DFT results

With DFT-r2SCAN, we obtain for Ag2SnTe2Se (space group No. 36) a formation energy of -0.19 eV atom⁻¹.
With HSEsol, we obtain for Pb3TiO5 (space group No. 4) a calculated E_g of 3.45 eV.